Computed values

Task: estimate the DFT (PBEsol) result for MgCdSTe (P3m1) (-0.5% uniaxial strain along [0001]) (remark: doubtful).
Answer: mean electronic relative permittivity 6.262 and long-wavelength refractive index (mean over directions) 2.502

Task: estimate the SG4 result for NbCu3 (P4/mmm).
Answer: lowest optical phonon at the zone centre (negative if imaginary) 132.8 cm⁻¹

Task: estimate the r2SCAN meta-GGA result for CaHfGeO₅ (C2/c) (under biaxial strain of +3% in the (001) plane, other dimensions fixed) (remark: without LO-TO splitting).
Answer: top optical phonon 842 cm⁻¹

Q: What does r2SCAN meta-GGA give for Sr₂AlNbO₆ (Fm-3m)?
A: The energy of formation is -3.3 eV per atom.

Task: estimate the HSE06 hybrid DFT result for MgAu2Al (P4/mmm).
Answer: bulk modulus 105 GPa

Q: What does r2SCAN+D4 give for AgSiSb (R3m)?
A: The calculated smallest direct gap is 1.713 eV.

Q: What does DFT (PBEsol) give for Ti₃Co₂PtGe₃ (R32)?
A: The net moment is 0.1 μB per atom.

Task: estimate the r2SCAN meta-GGA result for Cs2HfCl2I4 (C2/m).
Answer: highest zone-centre vibration of the computed cell 290.5 cm⁻¹